Relaxed structures from a DFT study of the etch step (*Ge)(*GeH)2Ge• + CHF3(g) → (*Ge)(*GeH)2GeF + CHF2(g) (the dangling bond taking F from CHF3) on Ge(110), with one H on each top Ge atom

They can include metastable forms, forms that only their symmetry keeps from distorting, and reference structures, such as a clean host or a free molecule. Many lattices were held, and may come from another functional. Learned potentials proposed many of the starting structures, and made any amorphous part.

A slab (1 C, 3 F, 60 Ge and 24 H atoms, net moment 1 μB), relaxed in r2SCAN+rVV10 with the first 24 atoms held:
88
Lattice="11.9997 0 0 0 11.3135 0 0 0 27.5" pbc="T T F"
H 2 0.518 6
H 6 0.518 6
H 10 0.518 6
H 0 3.724 6
H 4 3.724 6
H 8 3.724 6
H 2 6.175 6
H 6 6.175 6
H 10 6.175 6
H 0 9.381 6
H 4 9.381 6
H 8 9.381 6
Ge 2 1.414 7.253
Ge 6 1.414 7.253
Ge 10 1.414 7.253
Ge 0 2.828 7.253
Ge 4 2.828 7.253
Ge 8 2.828 7.253
Ge 2 7.071 7.253
Ge 6 7.071 7.253
Ge 10 7.071 7.253
Ge 0 8.485 7.253
Ge 4 8.485 7.253
Ge 8 8.485 7.253
Ge 2.003 0.002 9.239
Ge 6 0.004 9.238
Ge 9.997 0.002 9.239
Ge 0 4.245 9.236
Ge 4 4.244 9.238
Ge 8 4.244 9.238
Ge 2 5.659 9.239
Ge 6 5.657 9.24
Ge 10 5.659 9.24
Ge 0 9.906 9.234
Ge 4.003 9.902 9.235
Ge 7.997 9.902 9.235
Ge 2.003 1.412 11.238
Ge 6 1.411 11.241
Ge 9.998 1.412 11.238
Ge 0 2.829 11.23
Ge 4.004 2.83 11.238
Ge 7.996 2.83 11.238
Ge 2 7.075 11.233
Ge 6 7.069 11.239
Ge 10.001 7.075 11.234
Ge 0.001 8.495 11.23
Ge 4.002 8.491 11.234
Ge 7.999 8.491 11.234
Ge 2.003 0.001 13.239
Ge 9.999 0.002 13.239
Ge 0 4.242 13.227
Ge 3.998 4.238 13.237
Ge 8.003 4.238 13.236
Ge 6 5.647 13.236
Ge 1.998 5.659 13.227
Ge 10.003 5.659 13.228
Ge 0.001 9.9 13.232
Ge 4.006 9.901 13.236
Ge 7.996 9.902 13.235
Ge 6 0.013 13.265
Ge 1.999 1.431 15.217
Ge 10.004 1.432 15.216
Ge 0.002 2.818 15.206
Ge 4.007 2.805 15.228
Ge 7.995 2.805 15.228
Ge 1.998 7.077 15.209
Ge 6.001 7.085 15.209
Ge 10.005 7.078 15.21
Ge 0.002 8.469 15.209
Ge 3.994 8.466 15.21
Ge 8.008 8.467 15.209
Ge 6.001 1.412 15.267
H 1.98 0.522 16.47
H 10.022 0.524 16.47
H 0.001 3.729 16.459
H 3.977 3.731 16.47
H 8.024 3.73 16.471
H 1.994 6.169 16.463
H 6.002 6.177 16.47
H 10.007 6.171 16.465
H 0.002 9.372 16.467
H 3.985 9.366 16.47
H 8.017 9.368 16.469
F 6.002 10.059 18.249
H 6.062 8.051 18.298
C 6.051 8.922 18.961
F 7.152 8.95 19.721
F 4.984 8.887 19.769

A slab (1 C, 3 F, 60 Ge and 24 H atoms, net moment 1 μB), relaxed in r2SCAN+rVV10 with the first 24 atoms held:
88
Lattice="11.9997 0 0 0 11.3135 0 0 0 27.5" pbc="T T F"
H 2 0.518 6
H 6 0.518 6
H 10 0.518 6
H 0 3.724 6
H 4 3.724 6
H 8 3.724 6
H 2 6.175 6
H 6 6.175 6
H 10 6.175 6
H 0 9.381 6
H 4 9.381 6
H 8 9.381 6
Ge 2 1.414 7.253
Ge 6 1.414 7.253
Ge 10 1.414 7.253
Ge 0 2.828 7.253
Ge 4 2.828 7.253
Ge 8 2.828 7.253
Ge 2 7.071 7.253
Ge 6 7.071 7.253
Ge 10 7.071 7.253
Ge 0 8.485 7.253
Ge 4 8.485 7.253
Ge 8 8.485 7.253
Ge 1.999 0 9.239
Ge 9.999 0 9.238
Ge 0 4.244 9.236
Ge 3.999 4.245 9.236
Ge 8 4.245 9.236
Ge 1.998 5.657 9.238
Ge 6 5.656 9.239
Ge 10 5.657 9.238
Ge -0.001 9.9 9.238
Ge 3.998 9.899 9.237
Ge 8 9.899 9.237
Ge 5.999 11.308 9.23
Ge 1.999 1.411 11.237
Ge 5.999 1.411 11.22
Ge 9.999 1.411 11.236
Ge -0.001 2.829 11.232
Ge 3.999 2.83 11.233
Ge 7.999 2.83 11.233
Ge 1.998 7.065 11.235
Ge 5.999 7.063 11.24
Ge 10 7.065 11.236
Ge 3.998 8.481 11.231
Ge 8 8.481 11.232
Ge 11.999 8.486 11.235
Ge -0.001 4.233 13.236
Ge 4 4.241 13.236
Ge 7.998 4.24 13.236
Ge 1.995 5.655 13.235
Ge 10.002 5.655 13.237
Ge -0.001 9.893 13.237
Ge 3.993 9.885 13.234
Ge 8.005 9.886 13.235
Ge 2 11.31 13.234
Ge 5.999 11.288 13.2
Ge 9.998 11.311 13.234
Ge 5.999 5.662 13.251
Ge 5.999 1.458 15.132
Ge 1.994 1.412 15.222
Ge 10.005 1.413 15.222
Ge 0 2.806 15.217
Ge 3.978 2.814 15.223
Ge 8.021 2.815 15.223
Ge 2.002 7.081 15.214
Ge 6 7.099 15.229
Ge 9.996 7.081 15.215
Ge -0.001 8.462 15.214
Ge 3.995 8.479 15.228
Ge 8.002 8.48 15.229
F 5.997 0.363 16.532
H 1.998 0.508 16.478
H 10.003 0.509 16.478
H 0 3.711 16.474
H 4.006 3.713 16.482
H 7.992 3.715 16.482
H 1.99 6.164 16.464
H 5.999 6.187 16.484
H 10.008 6.165 16.465
H 0 9.367 16.471
H 3.979 9.4 16.467
H 8.013 9.4 16.47
C 5.971 9.275 18.623
H 5.983 8.193 18.772
F 4.867 9.866 19.072
F 7.059 9.891 19.073

A slab (1 C, 3 F, 60 Ge and 24 H atoms, net moment 1 μB), relaxed in r2SCAN+rVV10 with the first 24 atoms held:
88
Lattice="11.9997 0 0 0 11.3135 0 0 0 27.5" pbc="T T F"
H 2 0.518 6
H 6 0.518 6
H 10 0.518 6
H 0 3.724 6
H 4 3.724 6
H 8 3.724 6
H 2 6.175 6
H 6 6.175 6
H 10 6.175 6
H 0 9.381 6
H 4 9.381 6
H 8 9.381 6
Ge 2 1.414 7.253
Ge 6 1.414 7.253
Ge 10 1.414 7.253
Ge 0 2.828 7.253
Ge 4 2.828 7.253
Ge 8 2.828 7.253
Ge 2 7.071 7.253
Ge 6 7.071 7.253
Ge 10 7.071 7.253
Ge 0 8.485 7.253
Ge 4 8.485 7.253
Ge 8 8.485 7.253
Ge 2.002 0.004 9.239
Ge 6.001 0 9.237
Ge 10 0.003 9.239
Ge 3.998 4.246 9.236
Ge 7.999 4.246 9.236
Ge 11.998 4.246 9.235
Ge 1.997 5.659 9.239
Ge 5.999 5.658 9.242
Ge 9.999 5.659 9.239
Ge 0.001 9.903 9.237
Ge 4 9.902 9.234
Ge 8.001 9.902 9.234
Ge 2 1.416 11.237
Ge 6.001 1.421 11.232
Ge 10.001 1.416 11.237
Ge 0.001 2.834 11.231
Ge 4.001 2.835 11.237
Ge 8.001 2.836 11.238
Ge 2 7.071 11.235
Ge 6 7.071 11.24
Ge 10 7.071 11.236
Ge 0 8.492 11.236
Ge 4 8.489 11.229
Ge 8 8.489 11.23
Ge 2.002 0.006 13.236
Ge 6.001 0.008 13.248
Ge 10 0.006 13.236
Ge 0.001 4.241 13.235
Ge 4.004 4.25 13.236
Ge 7.996 4.25 13.236
Ge 1.996 5.662 13.238
Ge 10.005 5.662 13.24
Ge 0.001 9.902 13.238
Ge 4.001 9.902 13.224
Ge 8.001 9.902 13.227
Ge 6 5.673 13.256
Ge 2.001 1.432 15.218
Ge 6.001 1.418 15.239
Ge 10.001 1.432 15.217
Ge 0.001 2.819 15.217
Ge 4.007 2.811 15.224
Ge 7.995 2.81 15.224
Ge 1.996 7.087 15.218
Ge 5.999 7.105 15.242
Ge 10.005 7.087 15.22
Ge 0.001 8.479 15.22
Ge 3.989 8.481 15.205
Ge 8.009 8.48 15.209
H 3.95 9.415 16.441
H 8.041 9.411 16.449
H 1.999 0.525 16.473
H 10.004 0.525 16.472
H 0.001 3.726 16.472
H 3.997 3.73 16.471
H 8.007 3.731 16.47
H 2.003 6.183 16.475
H 5.998 6.197 16.495
H 10.001 6.183 16.477
H 0.004 9.384 16.477
H 6.017 10.499 17.435
F 5.97 8.761 18.446
C 5.9 10.103 18.449
F 4.713 10.458 18.96
F 6.863 10.57 19.253

A slab (1 C, 3 F, 60 Ge and 24 H atoms, net moment 1 μB), relaxed in r2SCAN+rVV10 with the first 24 atoms held:
88
Lattice="11.9997 0 0 0 11.3135 0 0 0 27.5" pbc="T T F"
H 2 0.518 6
H 6 0.518 6
H 10 0.518 6
H 0 3.724 6
H 4 3.724 6
H 8 3.724 6
H 2 6.175 6
H 6 6.175 6
H 10 6.175 6
H 0 9.381 6
H 4 9.381 6
H 8 9.381 6
Ge 2 1.414 7.253
Ge 6 1.414 7.253
Ge 10 1.414 7.253
Ge 0 2.828 7.253
Ge 4 2.828 7.253
Ge 8 2.828 7.253
Ge 2 7.071 7.253
Ge 6 7.071 7.253
Ge 10 7.071 7.253
Ge 0 8.485 7.253
Ge 4 8.485 7.253
Ge 8 8.485 7.253
Ge 2 0.003 9.238
Ge 6 -0.001 9.237
Ge 10 0.003 9.239
Ge 3.998 4.247 9.235
Ge 7.999 4.247 9.235
Ge 11.997 4.246 9.235
Ge 1.997 5.659 9.24
Ge 5.999 5.659 9.24
Ge 9.999 5.66 9.24
Ge 0 9.902 9.236
Ge 3.999 9.902 9.235
Ge 8.001 9.902 9.235
Ge 1.997 1.415 11.233
Ge 6 1.421 11.232
Ge 10.001 1.414 11.238
Ge 3.997 2.832 11.233
Ge 8.001 2.833 11.235
Ge 11.998 2.836 11.232
Ge 1.999 7.073 11.236
Ge 5.999 7.072 11.237
Ge 9.997 7.073 11.237
Ge 3.999 8.49 11.231
Ge 7.999 8.492 11.235
Ge 11.998 8.492 11.236
Ge 1.998 0.006 13.231
Ge 5.999 0.01 13.25
Ge 9.999 0.005 13.239
Ge 3.998 4.244 13.23
Ge 7.998 4.245 13.232
Ge 11.998 4.245 13.235
Ge 1.995 5.664 13.24
Ge 5.998 5.659 13.239
Ge 10.002 5.666 13.242
Ge -0.001 9.901 13.239
Ge 4 9.905 13.228
Ge 7.997 9.903 13.236
Ge 1.992 1.433 15.209
Ge 5.996 1.424 15.238
Ge 9.999 1.432 15.219
Ge 3.999 2.813 15.227
Ge 7.993 2.811 15.225
Ge 11.995 2.822 15.215
Ge 1.999 7.089 15.221
Ge 6.001 7.088 15.218
Ge 10.001 7.092 15.223
Ge 0.002 8.479 15.222
Ge 4 8.474 15.204
Ge 8 8.479 15.217
H 1.967 0.504 16.448
H 10.012 0.527 16.475
H 0.001 3.728 16.471
H 3.984 3.739 16.467
H 8.004 3.733 16.47
H 2.006 6.185 16.478
H 5.996 6.181 16.473
H 10 6.184 16.478
H 0.005 9.386 16.478
H 4.001 9.387 16.459
H 7.991 9.392 16.468
H 4.355 0.174 17.692
F 3.441 1.691 18.636
C 3.905 0.431 18.656
F 2.882 10.926 18.936
F 4.806 0.332 19.641

A slab (1 C, 3 F, 60 Ge and 24 H atoms, net moment 1 μB), relaxed in r2SCAN+rVV10 with the first 24 atoms held:
88
Lattice="11.9997 0 0 0 11.3135 0 0 0 27.5" pbc="T T F"
H 2 0.518 6
H 6 0.518 6
H 10 0.518 6
H 0 3.724 6
H 4 3.724 6
H 8 3.724 6
H 2 6.175 6
H 6 6.175 6
H 10 6.175 6
H 0 9.381 6
H 4 9.381 6
H 8 9.381 6
Ge 2 1.414 7.253
Ge 6 1.414 7.253
Ge 10 1.414 7.253
Ge 0 2.828 7.253
Ge 4 2.828 7.253
Ge 8 2.828 7.253
Ge 2 7.071 7.253
Ge 6 7.071 7.253
Ge 10 7.071 7.253
Ge 0 8.485 7.253
Ge 4 8.485 7.253
Ge 8 8.485 7.253
Ge 2.002 0.002 9.239
Ge 10.002 0.001 9.238
Ge -0.001 4.245 9.236
Ge 3.999 4.245 9.237
Ge 8 4.246 9.235
Ge 1.999 5.658 9.24
Ge 5.999 5.657 9.24
Ge 10 5.658 9.239
Ge 0.002 9.901 9.237
Ge 4.001 9.901 9.236
Ge 8.002 9.901 9.235
Ge 6.001 11.311 9.236
Ge 1.999 1.412 11.238
Ge 6.001 1.418 11.23
Ge 10.003 1.412 11.235
Ge 0.001 2.833 11.233
Ge 4 2.83 11.237
Ge 8.003 2.831 11.234
Ge 2.002 7.069 11.237
Ge 6.001 7.067 11.238
Ge 10 7.069 11.237
Ge 0.001 8.489 11.235
Ge 4.001 8.488 11.233
Ge 8 8.488 11.232
Ge 2.003 0.002 13.237
Ge 6.001 0.004 13.244
Ge 10.002 0 13.233
Ge 0.003 4.242 13.236
Ge 4.002 4.239 13.238
Ge 8.003 4.241 13.233
Ge 1.999 5.662 13.241
Ge 6.001 5.653 13.242
Ge 10.007 5.662 13.241
Ge 0.003 9.898 13.236
Ge 4.003 9.899 13.232
Ge 8 9.899 13.23
Ge 2 1.427 15.218
Ge 6.001 1.409 15.233
Ge 10.006 1.428 15.21
Ge 0.003 2.819 15.216
Ge 4.008 2.801 15.23
Ge 7.996 2.802 15.224
Ge 2.002 7.088 15.221
Ge 5.998 7.084 15.219
Ge 10.005 7.089 15.222
Ge 0.004 8.478 15.22
Ge 4.001 8.476 15.214
Ge 8 8.47 15.208
H 1.987 0.519 16.472
H 10.025 0.506 16.456
H 4 3.718 16.477
H 8.01 3.717 16.473
H 11.998 3.722 16.473
H 2.003 6.183 16.478
H 6.001 6.182 16.477
H 10.002 6.182 16.478
H 0.005 9.385 16.475
H 4.006 9.391 16.464
H 7.993 9.386 16.462
H 7.747 0.286 17.705
C 7.702 0.814 18.663
F 6.634 1.623 18.705
F 8.8 1.563 18.841
F 7.615 11.259 19.678

A slab (1 C, 3 F, 60 Ge and 24 H atoms, net moment 1 μB), relaxed in r2SCAN+rVV10 with the first 24 atoms held:
88
Lattice="11.9997 0 0 0 11.3135 0 0 0 27.5" pbc="T T F"
H 2 0.518 6
H 6 0.518 6
H 10 0.518 6
H 0 3.724 6
H 4 3.724 6
H 8 3.724 6
H 2 6.175 6
H 6 6.175 6
H 10 6.175 6
H 0 9.381 6
H 4 9.381 6
H 8 9.381 6
Ge 2 1.414 7.253
Ge 6 1.414 7.253
Ge 10 1.414 7.253
Ge 0 2.828 7.253
Ge 4 2.828 7.253
Ge 8 2.828 7.253
Ge 2 7.071 7.253
Ge 6 7.071 7.253
Ge 10 7.071 7.253
Ge 0 8.485 7.253
Ge 4 8.485 7.253
Ge 8 8.485 7.253
Ge 2.001 0.003 9.239
Ge 6 0 9.237
Ge 10 0.003 9.238
Ge 3.998 4.247 9.235
Ge 7.999 4.246 9.235
Ge 11.998 4.246 9.235
Ge 1.997 5.659 9.239
Ge 5.998 5.658 9.239
Ge 9.999 5.659 9.239
Ge 0 9.903 9.236
Ge 4 9.902 9.233
Ge 8 9.902 9.234
Ge 1.999 1.415 11.236
Ge 6 1.421 11.231
Ge 10.002 1.415 11.235
Ge 0.001 2.835 11.231
Ge 3.999 2.833 11.234
Ge 8.001 2.832 11.233
Ge 2 7.073 11.234
Ge 5.999 7.072 11.235
Ge 10 7.073 11.234
Ge 0 8.493 11.234
Ge 3.999 8.491 11.229
Ge 8 8.49 11.229
Ge 2 0.007 13.236
Ge 6 0.014 13.25
Ge 10.001 0.006 13.235
Ge 0.001 4.241 13.235
Ge 3.999 4.243 13.234
Ge 8.003 4.243 13.232
Ge 1.996 5.663 13.236
Ge 6.001 5.654 13.234
Ge 10.005 5.663 13.235
Ge 0.001 9.901 13.236
Ge 4.003 9.908 13.222
Ge 7.998 9.909 13.221
Ge 2.001 1.432 15.217
Ge 9.998 1.431 15.216
Ge -0.001 2.816 15.215
Ge 4.01 2.806 15.223
Ge 7.99 2.806 15.221
Ge 1.999 7.088 15.216
Ge 6.002 7.095 15.206
Ge 10.004 7.088 15.215
Ge 0.001 8.478 15.219
Ge 3.995 8.48 15.198
Ge 8.008 8.48 15.197
Ge 6 1.409 15.251
H 3.992 9.398 16.448
H 8.01 9.397 16.448
H 1.993 0.523 16.47
H 10.007 0.522 16.469
H -0.001 3.725 16.469
H 3.994 3.728 16.468
H 8.008 3.727 16.466
H 2.009 6.185 16.473
H 6.002 6.202 16.475
H 9.994 6.185 16.474
H 11.998 9.384 16.474
H 6.022 8.629 17.886
F 5.934 10.585 18.322
C 5.957 9.31 18.739
F 4.843 9.078 19.444
F 7.012 9.152 19.548
